{"formula": "AgNCO", "sg": "P2_1/m", "case": "-3% uniaxial strain along [100]", "xc": "r²SCAN+D3(BJ)", "lowest zone-center optical phonon frequency (negative if imaginary) [cm^-1]": 31.12}
{"formula": "BeLiP", "sg": "P-6m2", "xc": "PET-OMat-S (machine-learned potential)", "remark": "doubtful: it relaxed to a cell whose proportions differ from the given one's by over 8%", "lowest zone-center optical phonon frequency (negative if imaginary) [cm^-1]": -325.3}
{"formula": "ordered Sn0.5Ge1.5Pb3", "sg": "I-4m2", "xc": "HSE06", "lowest zone-center optical phonon frequency (negative if imaginary) [cm^-1]": 16.18}
{"formula": "ZnCa4O5", "sg": "I4", "case": "+5.4% shear strain between [001] and [110]", "xc": "HISS", "lowest zone-center optical phonon frequency (negative if imaginary) [cm^-1]": 98.58}